Simulation summary

1. gas-phase DEA reaction SO$_{3}$ + e⁻ → SO$_{2}$ + O⁻: CCSD(T)//ωB97X-D3(BJ) (remark: not checked against measurements) thermochemical reaction threshold ΔE(0 K) 2.03 eV
2. gas-phase reaction NbF3 → NbF2 + F: CCSD(T)//PBE0-D3(BJ) (remark: not checked against measurements; a ground state's spin is unsure) reaction enthalpy Δ$_{r}$H at T = 298 K 544.5 kJ mol⁻¹
3. Cu (Fm$\bar{3}$m, no. 225), Ru_Cu-N_i pair, 108-site cell, d$_{pair}$ = 3.12 Å, 3 host neighbors in common, CN(N–Cu) = 6: r²SCAN shortest nitrogen-copper distance 1.91 angstrom
4. Al1 Ni1 (Pm$\bar{3}$m, no. 221), tensile axis ∥ [111], all other σ$_{ij}$ = 0: r²SCAN (remark: past the first instability in r2SCAN) minimum acoustic wave modulus ρv_min² (15% strain in tension) 12.7 GPa, minimum acoustic wave modulus ρv_min² (17.5% strain in tension) 8.7 GPa
5. phosphosilicate glass (PSG) with P:Si = 1:8 (Si$_{32}$P$_{4}$O$_{74}$ model), reaction Si-O + NH3 → Si-NH2 + H-O of one molecule with one Si-O bond, at one 1.63 Å bond picked for a low transition state and for a low product, with the attacked Si bonded to 4 O, and the leaving O to 1 P and 1 Si at an angle of 155° to the bond, with the molecule beside it, before it reacts: r²SCAN+rVV10 (remark: the glass is a bond-switching model) Si–O distance (attacked atom to leaving atom) 1.74 angstrom, Si(attacked)–N(molecule) distance 1.97 angstrom, N–H distance (N from the molecule, H the transferred atom) 1.02 angstrom, O(leaving)–H(transferred) distance 2.53 angstrom
6. CH2NH2 adsorbed on Ni/Si-terminated NiSi(111): r²SCAN+rVV10//rev-vdW-DF2 (remark: the same calculation in rev-vdW-DF2 missed its lab check) formation energy w.r.t. CH$_{4}$(g) + NH$_{3}$(g) + H$_{2}$(g) -0.11 eV
7. single N$_{2}$ molecule in an interstitial position in amorphous 1:2 In-Ga oxide, at a site beside a void where it rests at charge 0 as an N2 molecule, with N bonded to In at 2.55 Å, and N bonded to Ga at 2.12 Å, Fermi level at the conduction band minimum, against N2 gas: r²SCAN (remark: a learned potential made the glass; not checked against measurements; without dispersion; one site in one model) E^f (q = 0) 1.81 eV
8. Si-I, O in an interstitial position paired with N in an interstitial position (O$_\text{i}$–N$_\text{i}$), charge +1, atom: N with 3 Si at 1.72 to 1.75 Å, part of the defect: HSE06 ΔSCF on r²SCAN geometries (remark: such values missed their lab check; one k-point can split like atoms by about 0.3 eV) N 1s XPS chemical shift vs. N on the Si site (q = -1) 0.57 eV
9. reaction [Ru(H$_{2}$O)$_{6}$]³⁺ + C$_{4}$H$_{5}$NO$_{4}$²⁻ ⇌ [Ru(C$_{4}$H$_{5}$NO$_{4}$)(H$_{2}$O)$_{3}$]⁺ + 3 H$_{2}$O in aqueous solution, ligand, in any protonation state: iminodiacetate: PBE0-D3(BJ)/SMD//B3LYP-D4 with no outer waters (remark: the same calculation in ωB97M-V/SMD missed its lab check; the method's mean absolute error on like measurements is 8.8 log units) log K for binding at 25 °C 45.2
10. (11$\bar{2}$1)[1$\bar{1}$00] STGB in hcp Hf: PBEsol+SOC + Landauer transport (remark: the same calculation in r2SCAN missed its lab check) area-normalized resistance 1.53 fΩ m², average probability of electron reflection 44.0 %, conductance per area from the Landauer formula 0.2872 ×10¹⁵ S/m²
11. gas-phase dissociative electron attachment e⁻ + ZrCp(NH2)2 → ZrCp(NH2) + NH2⁻: ωB97M-V//ωB97X-D3(BJ) (remark: not checked against measurements) thermochemical reaction threshold ΔE(0 K) 3.73 eV
12. the reaction 1/2 [Al(N(CH3)2)3]2(g) + RhCp(CO)2(g) → RhAl(s) + CpH(g) + 3 CH3NCH2(g) + 2 CO(g) + H2(g): r²SCAN+rVV10//rev-vdW-DF2 (remark: this method missed its lab check, putting depositions too far uphill) ΔE$_{el}$ for the reaction 4.96 eV, reaction free energy ΔG(T = 200 °C, p$_{i}$ = 1 bar for each gas) 0.33 eV, reaction free energy ΔG(T = 300 °C, p$_{i}$ = 1 bar for each gas) -0.50 eV, reaction free energy ΔG(T = 400 °C, p$_{i}$ = 1 bar for each gas) -1.34 eV
13. β-Si$_{3}$N$_{4}$(0001) surface with 6.0 NH$_{2}$ and 6.0 NH groups per nm², surface N atom (bonded to 2 H and 2 Si; donating 2 H bonds to N; 1.4 Å below the adsorbate-free surface's top heavy atom) beside the adsorbed product of the step N-H* + MoF6 → N-MoF5* + HF, adsorbed at a surface density of 0.67 × 10¹⁴ per cm²: r²SCAN+rVV10 (remark: the product may have lower forms) shortest N–H bond length 1.04 angstrom, length of the longest nitrogen–hydrogen bond 1.05 angstrom, shortest N–Si bond length 1.81 angstrom, length of the longest nitrogen–silicon bond 1.83 angstrom, shortest H···acceptor distance for H-bonds donated to N 1.80 angstrom
14. substitutional N at the O site with added H near the interface between amorphous Al$_{2}$O$_{3}$ and bixbyite In$_{2}$O$_{3}$(001), located in bixbyite-type In$_{2}$O$_{3}$ at a distance of 7.2 Å from interface 1: HISS (remark: one site in one model; a metastable level in HSE06; the passivant doesn't stay bonded at the defect; an unsure charge correction; the same calculation in HSE06 missed its lab check) ε(+4/+3) relative to the valence band maximum of bixbyite In$_{2}$O$_{3}$ 1.81 eV
15. gaseous TaBr, name: tantalum monobromide: r²SCAN-D4//ωB97X-D3(BJ) (remark: not checked against measurements) vertical detachment energy of the anion 1.46 eV
16. the gas-phase reaction C6H5NH2 + SiH(OSiH3)3 → H2 + Si(OSiH3)3(NHC6H5), second reactant: a molecular model of a hydride; surface modeled: silica: ωB97X-D3(BJ) H-H distance (new bond in the first product) 0.76 Å, H-H Mayer bond order (new bond in the first product) 1.00, d(Si–N) of the new bond in the second product 1.71 angstrom, MBO of the newly formed Si–N bond in product 2 1.18, Hirshfeld charge of the reaction-site Si atom in the second product 0.59 e